Computed values

low-density amorphous InGaZnO4 (4.75 g/cm³), O atom (bonded to 2 In and 1 Ga; 2.34 Å from the defect) at interstitial H (charge +1; as a hydroxyl; nearest metals In at 2.5 Å, In at 2.6 Å, In at 2.7 Å, Zn at 2.9 Å and Ga at 3.2 Å); HSE06 on r2SCAN geometries (remark: such values missed their lab check; a learned potential made the glass); quadrupole coupling C_Q of ¹⁷O 5.19 MHz